## CmBr2 (P63/mmc, #194)
r2SCAN+rVV10 results
net moment: 0.00 μB per formula unit

## Pb2Cm2O7 (Fd-3m, #227)
r2SCAN results
net moment: 0.00 μB per formula unit

## FrCmPo2 (R-3m, #166)
r2SCAN+rVV10 results
net moment: 0.00 μB per formula unit

## FrCmTe2 (R-3m)
r2SCAN+rVV10 results
net moment: 0.00 μB per formula unit

## BiCm3Sn4O14 (R-3m, #166)
r2SCAN results
net moment: 7 μB per formula unit
magnetisation: 0.27 T

## Rh2Cm2O7 (Fd-3m, #227)
r2SCAN results
net moment: 12 μB per formula unit
magnetisation: 1.03 T
spin polarisation at Fermi level: 100 %

## Cm(H2PO2)3·H2O (P-1)
r2SCAN+rVV10 results
net moment: 7 μB per formula unit
magnetisation: 0.39 T

## Na3CmI6 (C2, #5)
r2SCAN+rVV10 results
net moment: 7 μB per formula unit
magnetisation: 0.21 T